Simulation summary

W₃N (No. 182)
functional: r2SCAN
formation enthalpy: -0.04 eV/atom

Pd₃ZrSc₂ (No. 123)
functional: r2SCAN
formation enthalpy: -0.81 eV/atom

Cd₃STe₂ (No. 186)
functional: PET-OMAD-S (machine-learned potential)
formation enthalpy: -0.42 eV/atom

Pt₃Ti₂ (No. 12)
functional: HSE06
formation enthalpy: -1.04 eV/atom

Zn₂Cd₃MgSe₆ (No. 156)
functional: SCAN
remark: doubtful: it includes the strain energy of another functional's geometry
formation enthalpy: -0.82 eV/atom

ScPt5Si (P4/mmm)
functional: MS-PBEl
formation enthalpy: -0.97 eV/atom

AlSc₆N₇ (No. 71)
functional: WC
remark: doubtful: it includes the strain energy of another functional's geometry
formation enthalpy: -2.19 eV/atom

Sn₂NbBa₃O₉ (No. 164)
functional: mBEEF
remark: doubtful: it includes the strain energy of another functional's geometry
formation enthalpy: -2.64 eV/atom